DFT results

Q: What does N12-SX give for MnBaSO in P21/m (biaxial ε∥ = +2%, (010) plane)?
A: The maximum local spin moment is 4.186 μB.

Task: estimate the DFT-HSE06 result for Cs2MoF5 in P4/mmm (remark: not the ground state).
Answer: maximum local spin moment 1.963 μB

Q: What does DFT-PBEsol give for MnBi2CuO6 in C2/m (remark: not the ground state)?
A: The maximum local spin moment is 2.487 μB.

Task: estimate the r2SCANh result for La6IrO12 in R-3 (+0.8% uniaxial strain along [0001]).
Answer: maximum local spin moment 1.460 μB, strain energy 0.496 meV per atom and applied uniaxial stress (σ > 0 for tension) 1.239 GPa

Q: What does r2SCAN+rVV10 give for In2MnZnF6 in Fm-3m?
A: The maximum local spin moment is 4.416 μB.

Task: estimate the DFT-HSE06 result for CoCsS2 in Immm ([001] axis strained uniaxially by -1.2%).
Answer: maximum local spin moment 2.750 μB, strain energy 0.250 meV per atom and applied uniaxial stress (σ > 0 for tension) -0.225 GPa

Q: What does DFT-HSE06 give for Ir2SrO6 in P-31m (applied [11-20]–[1-100] shear of +1.8%)?
A: The maximum local spin moment is 0.001 μB.

Task: estimate the r2SCAN50 result for CrYF6 in R-3 (at the lattice parameters of BiCrF6).
Answer: maximum local spin moment 2.611 μB

Q: What does HSE06+D3(BJ) give for AgCuSe4O10 in P-1?
A: The maximum local spin moment is 0.736 μB.

Task: estimate the mTASK result for Mn2Ge3S2Se3 in R3m (pressure: 0.5 GPa).
Answer: maximum local spin moment 4.599 μB

Task: estimate the LDA+U result for CoBaS2O8 in C2/m.
Answer: maximum local spin moment 2.736 μB

Task: estimate the DFT-HSE06 result for OsFeSrO6 in P312 (remark: doubtful).
Answer: maximum local spin moment 2.271 μB